Simulation summary

crystal & space group & case & method & remark & result & experiment \\
\hline
Gd2MoTiO7 & I41/a & configurationally random alloy & r2SCAN+U & - & formation energy from the elements -3.26 eV per atom & - \\
wolframite-type GaTaO4 & P2/c & - & r2SCAN meta-GGA & - & nearest-neighbour bond length d(Ta–O) 1.90 angstrom; nearest-neighbour bond length d(Ga–O) 1.95 angstrom & - \\
In2Ti2O7 & C2/m & F atom occupying an O lattice site, site 2c at 0 0 0.5 & r2SCAN with HSE06 band edges & further charges may be stable & emission linewidth at room temperature for hole capture by the 0 charge state 0.65 eV & - \\
chalcopyrite CdSnP2 & I-42d & (103) surface, ending in half a plane of P over Sn, P and Cd, from the bulk band edges & HSE06 hybrid DFT & - & E_vac − E_CBM 4.05 eV & CdSnP2 (chalcopyrite, I-42d): electron affinity 4.41 eV \\
ordered CuIn0.5Al0.5S2 & I-42m & Sn atom occupying an In lattice site & HSE06 hybrid DFT & - & (0/1+) CTL above the VBM 1.10 eV; (0/1+) CTL below the CBM 0.66 eV; (1-/0) CTL above the VBM 1.36 eV; (1-/0) CTL below the CBM 0.40 eV & - \\
Mn0.75Ti0.25B2 & P6/mmm & configurationally random alloy & r2SCAN meta-GGA & - & formation energy from the elements -0.49 eV per atom & - \\
UO2Cl & Cmcm & - & r2SCAN+rVV10 & - & magnitude of ms(U) with SOC 0.79 μ_B & - \\
Y2B3C2 & Cmmm & neutral B vacancy, site 4j at 0 0.28 0.5, B-rich & r2SCAN meta-GGA & - & E_f (unrelaxed) 3.48 eV & - \\
MgP2O6 & C2/c & O vacancy, site 8f at 0.03 0.38 0.4 & r2SCAN with HSE06 band edges & further charges may be stable & free-to-bound emission linewidth at room temperature (electron capture in charge state +1) 1.03 eV & - \\
PrHo3S6 & P21/m & Zr atom occupying a Pr lattice site & r2SCAN with HSE06 band edges & further charges may be stable & N_unpaired (excluding 4f, q = +1) 0.00; N_unpaired (excluding 4f, q = 0) 1 & - \\
ordered AgIn0.5Al0.5Te2 & I-4 & Al-on-In antisite defect, in the growth that favours it most & r2SCAN+rVV10 with HSE06 band edges & - & defect formation energy ΔHD,q (q = 0, EF = EV) 0.05 eV & - \\
KGeO(PO4) & Pna21 & As on Ge's site, site 4a at 0.25 0.75 0.81, in the growth that favours it most & r2SCAN with HSE06 band edges & further charges may be stable & defect formation energy ΔHD,q (q = +1, EF = EV) -2.41 eV; defect formation energy ΔHD,q (q = 0, EF = EV) 1.47 eV; defect formation energy ΔHD,q (q = -1, EF = EV) 5.24 eV & - \\
orthorhombic Bi2Se3 & Pnma & Pb atom occupying a Bi lattice site, site 4c at 0.01 0.25 0.17 & r2SCAN+rVV10 with HSE06 band edges & - & (1-/1+) CTL above the VBM 0.41 eV; (1-/1+) CTL below the CBM 1.12 eV & - \\
Y1.5Zr4.5FeSb2 & P-62m & random alloy & r2SCAN+rVV10 & The cell didn't keep the structure that is given, since the atoms of one kind of site moved 0.14 Å together, so its values are those of a distorted form & formation energy from the elements -0.53 eV per atom & - \\
KPrF4(101) surface & Pnma & terminated by F over half a layer of F, K, half a layer of F and Pr, from the bulk band edges & r2SCAN meta-GGA & 4f levels left out & ionization potential 8.28 eV & - \\
Sr2Mn3As2O2 & I4/mmm & - & r2SCAN meta-GGA & - & nearest-neighbour bond length d(Mn–O) 2.06 angstrom; nearest-neighbour bond length d(Mn–As) 2.55 angstrom; nearest-neighbour bond length d(Sr–O) 2.63 angstrom & - \\